Simulation summary

Calculations on Nb4SiTe4 (Pbam) with GGA-PBEsol yield a density of 6.49 g/cm³, an energy above competing phases of -78 meV/atom and a states at Fermi level of 0.14 per eV per atom.
Calculations on Th2Pd2In (P4/mbm) with r²SCAN yield a density of 10.94 g/cm³, an energy above competing phases of -52 meV/atom, a cohesive energy of 5.34 eV/atom and a states at Fermi level of 0.70 per eV per atom.
With r²SCAN, we obtain for the (100) surface of V4Zn5 (I4/mmm) a work function of 3.59 eV.
Calculations on BaZn2(BO3)2 (P212121) (wavelength: 193, thickness: 1000, diameter: 30, bias: 2, gap: HSE06, bands: semilocal) with a photodiode's simulation (drift-diffusion, with HSE06's gap and AMSET on r²SCAN's bands) yield a photodiode bandwidth of 3.621 GHz, a quantum efficiency at 193 nm of 100 %, a bandwidth-efficiency product of 3.62 GHz and a saturation current density of 267.0 A/cm².
Calculations on PtZn2Ga (F-43m) with r²SCAN yield a volume of 14.4 Å³ per atom.
Calculations on AuZn3 (Pm-3n) with r²SCAN yield a density of 10.79 g/cm³, an energy above competing phases of -23 meV/atom, a cohesive energy of 2.14 eV/atom and a states at Fermi level of 0.25 per eV per atom.
With Boltzmann equation in r²SCAN, with Se's mass set to 32.1, we obtain for Mg6SeS5 (C2/m) (temperature: 300, grain: 20, mass of: Se, mass: 32.1) a share of the heat-carrying phonons' scattering that is by four-phonon collisions at 300 K by the Boltzmann equation in r2SCAN, with one element's mass changed of 15.4 %, a free path beyond which half of the heat is carried at 300 K by the Boltzmann equation in r2SCAN, with one element's mass changed of 24.3 nm, a lattice thermal conductivity along a at 300 K by the Boltzmann equation in r2SCAN, with one element's mass changed of 9.84 W/(m K), a lattice thermal conductivity along b at 300 K by the Boltzmann equation in r2SCAN, with one element's mass changed of 9.02 W/(m K), a lattice thermal conductivity along c at 300 K by the Boltzmann equation in r2SCAN, with one element's mass changed of 9.92 W/(m K) and a mean lattice thermal conductivity in grains of 20 nm at 300 K by the Boltzmann equation in r2SCAN, with one element's mass changed of 4.69 W/(m K).
Calculations on CdBeTe2 (I-42d) with r²SCAN's bands fitted to HSE06's (with spin-orbit coupling) yield a band gap of the bands used, in HSE06 with spin-orbit coupling of 2.39 eV.